Computed values

According to HSE, V2O (#164) has a density of states within about 0.2 eV of the Fermi energy of 0.384 states/eV per atom and an average electron speed at the Fermi level of 4.494 10⁵ m/s.

At the LDA level, V4C (#141) shows a density of states within about 0.2 eV of the Fermi energy of 0.721 states/eV per atom.

According to LDA, RuCuBi2O6 (R3) (at 2 GPa) (remark: not the ground state) has a density of states within about 0.2 eV of the Fermi energy of 0.722 states/eV per atom and a largest local spin magnetic moment μ_spin of 0.001 Bohr magnetons.

According to GGA-PBEsol, CdWN2 (#186) has a density of states within about 0.2 eV of the Fermi energy of 0.157 states/eV per atom, a GH of 92.20 GPa, an E_VRH of 239.9 GPa, a stiffness matrix element C11 of 431.4 GPa, a stiffness matrix element C12 of 138.5 GPa and a stiffness matrix element C13 of 77.77 GPa.

According to GGA-PBEsol, Hf3NbC4 (#221) has a density of states within about 0.2 eV of the Fermi energy of 0.204 states/eV per atom, a GH of 199.7 GPa, an E_VRH of 479.8 GPa, a stiffness matrix element C11 of 571.4 GPa, a stiffness matrix element C12 of 115.6 GPa and a stiffness matrix element C44 of 182.8 GPa.

According to r²SCAN, ScZrPd6 (P4/mmm) has a density of states within about 0.2 eV of the Fermi energy of 0.253 states/eV per atom.

At the HSE12s level, Ag2Zn (#139) shows a density of states within about 0.2 eV of the Fermi energy of 0.241 states/eV per atom and an average electron speed at the Fermi level of 13.40 10⁵ m/s.

At the AM05 level, NiPd3In2 (#164) shows a density of states within about 0.2 eV of the Fermi energy of 0.433 states/eV per atom.

At the LDA level, Ta3In (#123) (+2.4% strain applied along the [001] axis) shows a density of states within about 0.2 eV of the Fermi energy of 0.555 states/eV per atom, an average electron speed at the Fermi level of 3.692 10⁵ m/s, an E_strained − E_unstrained of 3.865 meV/atom and a stress along the uniaxial loading direction (positive for tension) of 3.068 GPa.

At the r2SCAN+rVV10 level, SrCa3Pt (#221) shows a density of states within about 0.2 eV of the Fermi energy of 0.646 states/eV per atom.

At the r²SCAN level, V4Pd (#69) shows a density of states within about 0.2 eV of the Fermi energy of 1.181 states/eV per atom, a GH of 50.03 GPa, an E_VRH of 138.5 GPa, a VRH Poisson's ratio of 0.384, a polycrystalline longitudinal elastic wave velocity vl of 5.912 km/s and an isotropic aggregate VS of 2.566 km/s.

At the r²SCAN level, Rb2PdF5 (#123) (at a pressure of 5 GPa) shows a density of states within about 0.2 eV of the Fermi energy of 0.064 states/eV per atom.

At the r2SCAN+SOC level, Au5Cu (#189) shows a density of states within about 0.2 eV of the Fermi energy of 0.297 states/eV per atom.

According to HISS, TaZnGaAl (I-4m2) has a density of states within about 0.2 eV of the Fermi energy of 0.230 states/eV per atom, an average electron speed at the Fermi level of 7.935 10⁵ m/s, a GH of 97.67 GPa, an E_VRH of 238.1 GPa, a stiffness matrix element C11 of 237.5 GPa and a stiffness matrix element C12 of 137.6 GPa.

According to MS2, Ru (ruthenium) (-1% strain applied along the [1-100] axis) has a density of states within about 0.2 eV of the Fermi energy of 0.784 states/eV per atom and an average electron speed at the Fermi level of 6.597 10⁵ m/s.

At the GGA-PBEsol level, Ga2AlP2As (#164) (in the In2AlP2As lattice) shows a density of states within about 0.2 eV of the Fermi energy of 0.498 states/eV per atom, an isotropically averaged Drude plasma energy of 5.813 eV, an in-plane Drude plasma frequency of 5.763 eV, a Drude ħω_p (c-axis component) of 5.912 eV, a ⟨ρλ⟩ (orientational average) of 11.70 10⁻¹⁶ Ω m² and a basal-plane resistivity scaling figure of merit (ρ0λ) of 11.85 10⁻¹⁶ Ω m².

At the HSE level, Sr2PtAl (#160) (+2% strain applied along the [11-20] axis) shows a density of states within about 0.2 eV of the Fermi energy of 0.664 states/eV per atom, an average electron speed at the Fermi level of 5.242 10⁵ m/s and a stress along the uniaxial loading direction (positive for tension) of 0.714 GPa.

According to GGA-PBEsol, ZnSm2Y (#99) (in the MgSm2Y lattice) has a density of states within about 0.2 eV of the Fermi energy of 4.521 states/eV per atom, an average electron speed at the Fermi level of 0.620 10⁵ m/s, a spin polarisation in the vicinity of the Fermi level of 78.96 % and a largest local spin magnetic moment μ_spin of 6.161 Bohr magnetons.

At the GW (G0W0 from PBEsol) level, B2 CoGa (#221) ((111) plane strained biaxially by +1%) shows a density of states within about 0.2 eV of the Fermi energy of 0.709 states/eV per atom and an average electron speed at the Fermi level of 2.236 10⁵ m/s.

According to WC+SOC, Ag3Ga (#221) ((111) plane strained biaxially by +0.8%) has a density of states within about 0.2 eV of the Fermi energy of 0.323 states/eV per atom and an average electron speed at the Fermi level of 11.07 10⁵ m/s.

According to LDA, Sr2ScAlO6 (#225) (in the Sr2TiAlO6 lattice) has a density of states within about 0.2 eV of the Fermi energy of 0.780 states/eV per atom.

At the LDA level, ZnGePAs (#160) shows a density of states within about 0.2 eV of the Fermi energy of 0.092 states/eV per atom.

At the LAK level, NbRh3Al2 (#123) shows a density of states within about 0.2 eV of the Fermi energy of 0.300 states/eV per atom.

According to HSE03, V2MoMn (#216) has a density of states within about 0.2 eV of the Fermi energy of 0.545 states/eV per atom and an average electron speed at the Fermi level of 5.206 10⁵ m/s.